We ran r²SCAN+rVV10 on UTl2GeSe4 [No. 10] and found that its 6s orbital population per Tl atom (occupied states) is 1.9, its barycentre of the filled part of the Tl 6s band referenced to the valence band edge E_v is -5.02 eV, its 6p orbital population per Tl atom (occupied states) is 1.0, its 6d orbital population per U atom (occupied states) is 2.4, its 5f orbital population per U atom (occupied states) is 2.9 and its barycentre of the filled part of the U 5f band referenced to the valence band edge E_v is -0.86 eV.